| crystal | space group | case | functional | lowest zone-centre optic mode frequency (negative when imaginary) [1/cm] |
|---|---|---|---|---|
| AlTiBi<sub>2</sub>O<sub>6</sub> | I4/m | - | MACE-MPA-0 (machine-learned potential) | -59.46 |
| Ag<sub>4</sub>Pt | Immm | - | SevenNet-l3i5 (machine-learned potential) | 51.87 |
| In3PAs2 | P63mc | - | PET-OMat-S+D3(BJ) (machine-learned potential) | 27.37 |
| Al<sub>2</sub>AsSb | P3m1 | -1% [1-100] uniaxial strain | PET-OMAD-S+D3(BJ) (machine-learned potential) | 38.02 |